DFT results

With VASP (PBE+U), we obtain for Hg in Al14Ga19In3N36 a barrier to hole capture of 0.362 eV and a radiative electron capture coefficient of 0.269 10⁻¹³ cm³/s.
With VASP (PBE+U), we obtain for Al₄Ga₂₈In₄N₃₆ doped with mercury a barrier to hole capture of 0.321 eV and a radiative electron capture coefficient of 0.245 10⁻¹³ cm³/s.